Calculated properties

Within DFT (r2SCAN), a (210)-oriented Pd3CaSe4 surface in Pm-3n, cubic is found to have a surface energy per unit area of 0.63 J/m^2.

Within DFT (r2SCAN), a (112)-oriented InAgGeS4 surface in I-4, tetragonal is found to have a surface energy per unit area of 0.49 J/m^2.

a (001)-oriented NiLu2Ge6 surface in C2/m, monoclinic (no spin) was studied in r2SCAN+rVV10, where its surface energy per unit area equals 1.47 J/m^2.

a (0001)-oriented WPN surface in P-6m2, hexagonal was studied in DFT (r2SCAN), where its surface energy per unit area equals 1.70 J/m^2.

Within DFT (r2SCAN), a (103)-oriented tetragonal YOF surface in P4/nmm, tetragonal is found to have a surface energy per unit area of 1.04 J/m^2.

a (001)-oriented Fe2GeAs surface in P21/c, monoclinic was studied in DFT (r2SCAN), where its surface energy per unit area equals 1.21 J/m^2.

Within r2SCAN+rVV10, a (100)-oriented In3CsBr6 surface in Pnnm, orthorhombic is found to have a surface energy per unit area of 0.19 J/m^2.

The (010) surface of Nb3Te2Br4 in P-1 was studied in r2SCAN+D4, where its surface energy per unit area equals 0.19 J/m^2.